Calculations on the Fe-Co-Ni compound FeCo3Ni3 (P6_3/m) with DFT-r2SCAN yield a net magnetic moment of 1.45 μB/atom.